{"formula": "Pd2NaO3", "sg": "R-3m", "xc": "MACE-MPA-0 (machine-learned potential)", "formation energy from the elements [eV/atom]": -0.89}